r2SCAN gives Ca2Ta2O7 [Cmc21, No. 36] a formation energy of -3.31 eV per atom.

r2SCAN gives Mg2Cu2Si [C2/c, No. 15] a formation energy of -0.14 eV per atom.

r2SCAN gives Ba3Np2O7 [I4/mmm] a formation energy of -3.30 eV per atom.

r2SCAN predicts that La2AgCuO2Te2 [P-4m2, No. 115] has a formation energy of -2.07 eV per atom.